Simulation summary

(0001)-oriented β-Si3N4 with 6.0 NH2 and 6.0 NH surface species per nm², band of the C-H stretch of CH3 bonded to N (the higher in wavenumber of 2 such; 2 modes per cell) at the reacting site after the step N-H* + SiMe2(NMe2)2 → N-SiMe2(NMe2)* + HNMe2, 1.5 nm² cell by r2SCAN+rVV10 (remark: such values missed their lab check in r2SCAN+rVV10; the product may have lower forms) => intensity-weighted average harmonic wavenumber 2985 cm-1, ν_anh (Morse estimate) 2854 cm-1, harmonic wavenumber with deuterium substituted for hydrogen 2204 cm-1
quartz (SiO2) (P3221), C at the Si position complexed with Hf at the Si position, charge 0, C1 symmetry, local vibrational mode: the highest of 5, in a phonon gap by PBEsol at r2SCAN's lattice (remark: its lab check passed, but had no case like this; the structure may be metastable in r2SCAN) => harmonic frequency 1017 cm-1
4H-SiC, vanadium at the Si position complexed with an interstitial H atom, 4H polytype, charge 0, Cs symmetry, local vibrational mode: the highest of 3, mainly a stretch of C-H by PBEsol at r2SCAN's lattice (remark: rough, as the stretch pulls hard on its neighbours) => harmonic frequency 2548 cm-1
monoclinic HfO2, C at the O position complexed with Sc at the Hf position, charge +2, at a 3-fold site of O, C1 symmetry, local vibrational mode: the highest of 2, mainly a stretch of O-C by DFT-r2SCAN (remark: its lab check passed, but had no case like this) => harmonic frequency 1082 cm-1, harmonic vibrational wavenumber after ¹²C → ¹³C isotopic substitution of the defect's C 1056 cm-1, harmonic wavenumber after ¹⁶O → ¹⁸O isotopic substitution of one oxygen atom 1.37 Å from the defect's carbon 1062 cm-1
H/Si(001)-(2×1) (fully covered apart from the reacting sites), band of the symmetric B-Cl stretch of Cl bonded to B (mixed with the motion of the slab's own bonds; Si-B stretch of B bonded to two Cl and Si; one mode per cell) at the reacting site after the step BCl3(g) → BCl2* + Cl* (at the two atoms of one dimer (bare Si and bare Si)), 2.4 nm² cell by DFT-PBEsol (remark: the product may have lower forms) => harmonic vibrational frequency 443 cm-1
AlN(10-10) with 1 ML NH2 atop surface Al and 1 ML H atop surface N (one per site), band of the scissor of NH2 bonded to Al and Hf (one mode per cell) at the reacting site after the step N-H* + Hf(NMe2)4 → N-Hf(NMe2)3* + HNMe2, 0.9 nm² cell by DFT-PBEsol (remark: the product may have lower forms) => harmonic vibrational frequency 1517 cm-1
2H-WSe2, N at the Se position complexed with an interstitial H atom, 2H polytype, at the measured lattice, charge 0, C3v symmetry, local vibrational mode: the 2nd highest of 5, a bend or wag of H across its bond to N, 2-fold degenerate by DFT-PBEsol => harmonic frequency 870 cm-1
α-Al2O3(0001) (hydroxylated, bridging OH: 15.3 nm⁻²), band of the bend of OH bonded to two Al and Hf (the lower in wavenumber of 2 such; 2 modes per cell) at the reacting site before the step O-HfCl3* + H2O → O-HfCl2(OH)* + HCl (earlier: HfCl4 binds at O-H and loses Cl as HCl), 1.4 nm² cell by rev-vdW-DF2 (remark: such values missed their lab check in r2SCAN+rVV10; less sure, as it couples to atoms that were held) => intensity-weighted average harmonic wavenumber 826 cm-1